Within HSE, an Ir dopant on a Zn site (IrZn) in wurtzite zinc(II) oxide in P6₃mc (charge +1, spin 1, about Cs symmetry, nucleus: Zn with 4 O at 1.95 to 1.96 Å, 3.4 Å from the atom with the most spin, mean of 2 alike) is found to have a zinc-67 nuclear quadrupole coupling constant (NQCC) of 8.57 MHz, a quadrupole asymmetry parameter of 0.08, an atomic spin population (Voronoi partitioning) of 0.010 electrons, an integrated s spin density inside the atomic PAW sphere of 0.002 electrons, a p-projected spin magnetization within the atom's PAW sphere of 0.003 electrons and a N_d↑ − N_d↓ in the atom's PAW sphere of 0.005 electrons.